monoclinic zirconium(IV) oxide (space group P2$_1$/c), Ta$_{\mathrm{Zr}}$-O$_{\mathrm{i}}$ complex, charge 0, spin 1/2, about C1 symmetry, nucleus: Ta with 7 O at 1.94 to 2.31 Å, part of the defect, 3.73 Å from the atom with the most spin by PBEsol on HSE06 geometries (remark: transition-metal guests' couplings missed their lab check; this charge is never the stable one; the PAW potential made test molecules' isotropic parts too large; the isotropic part lacks core polarization) → isotropic ¹⁸¹Ta hyperfine coupling a -0.82 MHz